When the Al4 As1 Ga1 Sb4(100) surface (Imm2) (8.6 Å slab) is calculated with r2SCAN+SOC (remark: doubtful: it includes the strain energy of another functional's geometry), the surface energy is 0.63 J/m².
When the Cd1 La1 Pd1(10-10) surface (P-62m) (6.6 Å slab) is calculated with DFT-PBEsol, the surface energy is 1.20 J/m².
When the F6 Ni1 Pd1(11-20) surface (R-3) (12.3 Å slab) is calculated with PBEsol+U (remark: doubtful: it includes the strain energy of another functional's geometry), the surface energy is 0.88 J/m².
When the S2 Zr5(001) surface (C2/c) (6.4 Å slab) is calculated with DFT-PBEsol, the surface energy is 1.74 J/m².
We ran LDA (VWN) on the Cr1 V1(010) surface (Cmmm) (4.1 Å slab) (remark: doubtful: it includes the strain energy of another functional's geometry) and found that its surface energy is 3.24 J/m².
When the (110) surface of Y3Co2Ni (P4/mmm) (7.0 Å film) is calculated with r2SCAN+rVV10, the surface energy is 1.63 J/m².
We ran DFT-PBEsol on the As1 Cs1 Zn1(010) surface (C2/m) (8.3 Å slab) and found that its surface energy is 0.47 J/m².
We ran DFT-r2SCAN on the ordered CdSe$_{0.6}$Te$_{0.4}$(010) surface (R3m) (4.4 Å slab) and found that its surface energy is 0.25 J/m².
We ran MACE-MPA-0 (machine-learned potential) on the (010) surface of Ce2S3 (Pnma) (7.9 Å film) and found that its surface energy is 0.83 J/m².
We ran DFT-r2SCAN on the (11-20) surface of IrCo2NiGa4 (R-3m) (6.2 Å film) and found that its surface energy is 1.42 J/m².
We ran DFT-PBEsol on the Ag4 Au4 Pd1(001) surface (I4/mmm) (4.0 Å slab) and found that its surface energy is 1.32 J/m².
We ran DFT-HSE06 on the (110) surface of AuAgCu2 (Pmmm) (6.6 Å film) (remark: doubtful: it includes the strain energy of another functional's geometry) and found that its surface energy is 0.98 J/m².
When the Cu1 K1 Te1(11-20) surface (P-6m2) (11.0 Å slab) is calculated with DFT (LDA) (remark: doubtful: it includes the strain energy of another functional's geometry), the surface energy is 0.46 J/m².
We ran MACE-MPA-0 (machine-learned potential) on the (101) surface of Sr6Sb3O2 (I4/mmm) (14.6 Å film) and found that its surface energy is 0.58 J/m².
We ran MACE-MPA-0 (machine-learned potential) on the (100) surface of Ca2AgCu2 (C2/c) (14.2 Å film) and found that its surface energy is 0.69 J/m².
When the Co1 Sn1 Ti1(010) surface (Pnma) (8.1 Å slab) is calculated with HISS (remark: doubtful: it includes the strain energy of another functional's geometry), the surface energy is 1.92 J/m².